Calculated properties

Crystal	Case	Method	Remark	Mean adsorption energy per adsorbed F atom with respect to gaseous HF minus 0.5 H$_2$, negative = exothermic [eV]
a layer of atomic F on the Al-terminated Al3Ti(110) surface	5.7 F atoms/nm²	BEEF-vdW on rescaled rev-vdW-DF2 geometries	the same calculation in rev-vdW-DF2 missed its lab check on pure metals	-1.57